PBEsol predicts that Hf4GaSi [P4/mcc] has an ω_ln of 14.2 meV, a London penetration depth λ_L in the clean limit of 66 nm, a clean-limit coherence length of 3281 nm and a λ × mean-squared phonon energy of 107 meV².

PBEsol gives Y3As2Se [Immm] an ω_ln of 18.6 meV and a λ × mean-squared phonon energy of 88 meV².

PBEsol predicts that CaMg4Ga2 [P4_2/mnm] has an ω_ln of 10.7 meV, a London penetration depth λ_L in the clean limit of 72 nm, a clean-limit coherence length of 136 nm, a superconducting gap anisotropy on the Fermi surface of 55 % and a λ × mean-squared phonon energy of 164 meV².

PBEsol predicts that Hf2Ti2C3 [R-3m] has an ω_ln of 29.2 meV and a λ × mean-squared phonon energy of 462 meV².

r2SCAN predicts that Sc2RuSi2 [C2/m] (spin-orbit: if heavy) has an ω_ln of 22.1 meV, a London magnetic penetration depth of the defect-free crystal (r2SCAN plus any SOC correction) of 115 nm, a clean-limit coherence length (r2SCAN, with any SOC correction) of 375 nm and a λ_ep⟨(ħω)²⟩ in r²SCAN, including any correction for spin–orbit coupling of 302 meV².

PBEsol predicts that HoPtGe [Pnma] has an ω_ln of 11.1 meV, a London penetration depth λ_L in the clean limit of 60 nm, a clean-limit coherence length of 697 nm and a λ × mean-squared phonon energy of 80 meV².

PBEsol predicts that MnP-type platinum monogermanide [Pnma] has an ω_ln of 10.9 meV and a λ × mean-squared phonon energy of 60 meV².